Computed values

| compound | space group | theory | formation energy [eV per atom] |
|---|---|---|---|
| Sn4Au2Ni | R-3m | r2SCAN | -0.09 |
| ZnKCsH4 | Cmcm | r2SCAN | -0.28 |
| Sc4CoPt2 | R-3m | r2SCAN | -0.91 |
| PrHAt2 | R3m | r2SCAN+rVV10 | -1.25 |
| PmTeCl | P4/nmm | r2SCAN+rVV10 | -2.21 |
| Ca2SrPo3 | Immm | r2SCAN+rVV10 | -1.67 |
| Sn2Ag3Sr2 | C2/m | r2SCAN | -0.41 |
| MnNi2Pt6 | C2/m | r2SCAN | -0.25 |
| C32H30N4O10 | P-1 | r2SCAN+rVV10 | -0.32 |
| LaMg4Rh2 | P42/mnm | r2SCAN | -0.45 |
| Sn4Rh3NiLa2 | P-4m2 | r2SCAN | -0.73 |
| PuSr2Rb3O6 | C2/m | r2SCAN+U | -2.58 |
| RhPt2Si | Fmmm | r2SCAN | -0.55 |
| GaCo2Li3O6 | P-3m1 | r2SCAN+U | -1.88 |
| Ag3CeF7 | Cm | r2SCAN | -2.43 |
| Na2CuRhO4 | P2/m | r2SCAN | -1.26 |